Pt/Cu(100) (single adatom, 1.5% biaxial compression) was studied in r²SCAN+rVV10, where its energy change on exchange with a top-layer atom equals -0.559 eV. Ti/Al(100) (single adatom) was studied in r²SCAN+rVV10 (remark: functionals disagree on its spin), where its energy change on exchange with a top-layer atom equals -1.138 eV.